Computed values

Task: estimate the r²SCAN+rVV10 result for (SOCl2)(PO2Cl3) in P1.
Answer: formation enthalpy -0.92 eV atom⁻¹

Task: estimate the r2SCAN result for V$_2$GdB$_6$ in No. 191.
Answer: formation enthalpy -0.70 eV atom⁻¹

Task: estimate the r2SCAN result for HfCdF$_6$ in No. 225.
Answer: formation enthalpy -3.46 eV atom⁻¹

Task: estimate the r2SCAN result for NiThP in No. 194.
Answer: crystal density 9.72 g cm⁻³, energy relative to competing phases -47 meV per atom, cohesive energy 5.96 eV atom⁻¹ and Fermi-level density of states 0.49 per eV per atom